DFT results

We ran DFT-r2SCAN on oxygen-site nitrogen (NO) in tetragonal La2BiO2 (I4/mmm) (substitution level 1/10) and found that its substitution energy is 4.28 eV. We ran DFT-r2SCAN on sulfur-site selenium (SeS) (site 4 of 6) in monoclinic cadmium sulphide (CdS) (Cm) (substitution level 1/24) and found that its substitution energy is 0.17 eV. When Ir substituting for Al in Al2O3 (Pbcn) (1 in 16) is calculated with r2SCAN+D3(BJ) (remark: doubtful: it includes the strain energy of another functional's geometry), the substitution energy is 7.53 eV. We ran r2SCAN+rVV10 on indium-site cadmium (CdIn) (site 5 of 7) in monoclinic In7P6Sb (Cm) (substitution level 1/21) (remark: doubtful: it includes the strain energy of another functional's geometry) and found that its substitution energy is 0.31 eV.